DFT results

Within r2SCAN+D3(BJ), cubic PdSe2 is found to have a mean density of states in a window of roughly ±0.4 eV centred on EF of 0.535 states/eV per atom, an arithmetic mean of the Voigt and Reuss shear moduli of 18.40 GPa, an isotropic Young's modulus in the Voigt–Reuss–Hill (VRH) scheme of 51.92 GPa, an E − E_1T of 24.43 meV per atom, a Poisson's ratio (Hill) of 0.411 and a longitudinal sound speed in the polycrystalline material of 4.064 km s⁻¹.
Within r²SCAN, TiFe5 in F-43m (remark: doubtful) is found to have a volume per atom of 12.8 A^3/atom.
PuSi3 in P4/mmm was studied in LDA, where its total magnetic moment per atom equals 0.00 μB per atom.
Within r²SCAN, MgPb3S4 in Cmmm (remark: doubtful: two programs disagree under PBEsol) is found to have a 589 nm extinction coefficient of 0.396.
Within r2SCAN+D3(BJ), ClHSTi in R3m (+1.6% biaxial strain in the (0001) plane) is found to have a CBM effective mass of 2.03 m0.
GeLa2O7Ti in Cmc21 (+1.5% shear strain between [001] and [100]) was studied in PBEsol (remark: doubtful), where its direction-averaged hole mass mh (harmonic mean) equals 3.069 m0.
Within HSE06, CaCoMoO6Sr in P42/m is found to have a maximum local spin moment of 2.700 μ_B.
Within r²SCAN, CuIr4NiW2 in P4/nmm (-1.5% biaxial strain in the (001) plane) is found to have a lattice parameter a of 3.833 Å, a cell length c of 14.95 Å, a mass per unit volume of 19.03 g/cm^3, a nearest-neighbor distance averaged over all atoms of 2.675 Å, a minimum first-shell coordination distance d_min of Ni of 2.670 Å and a first-shell Ni bond distance (max.) of 2.710 Å.
Within HSE06, GaIn3AlN5 in R3m is found to have a calculated bandgap of 1.17 eV.
Hf2S3Se3Ti in R3 was studied in HSE06 (remark: doubtful: it includes the strain energy of another functional's geometry), where its heat of formation equals -1.53 eV per atom.
MnFeCo2Ni in Fmm2 (+2.4% biaxial strain in the (001) plane, other dimensions held) was studied in r²SCAN, where its total magnetic moment per atom equals 2.05 μB per atom.
Within HSEsol, AsHgP in C2 (-3.6% uniaxial strain along [010]) is found to have a mean density of states in a window of roughly ±0.2 eV centred on EF of 0.164 states/eV per atom.